First-principles data

The (001) surface of Fe3Co2 in I4/mmm (14.1 Å film) was studied in BEEF-vdW, where its work function φ equals 4.16 eV.